First-principles data

Q: What does optB88-vdW give for Au substituting for Ta (site 1 of 2) in 6R-TaSe2 in R3m (1 in 8)?
A: The near-Fermi-level density of states (DOS, window half-width ≈ 0.4 eV) is 0.552 states/eV per atom.